DFT results

| Crystal | Case | Theory | Remark | Core-level C 1s binding energy (from the vacuum level of the adsorbate-free surface, calibrated to one measured line) [eV] |
|---|---|---|---|---|
| α-cristobalite SiO2(101) with 4.9 single silanols per nm² | C atom (in C2H6Ga; bonded to 3 H and Ga; one of 2 alike) of the adsorbed product of the step O-H* + GaMe3 → O-GaMe2* + CH4, coverage 0.61 per nm² | r2SCAN ΔSCF on r2SCAN+rVV10 geometries | its lab check passed, but had no case like this; the product may have lower forms | 289.25 |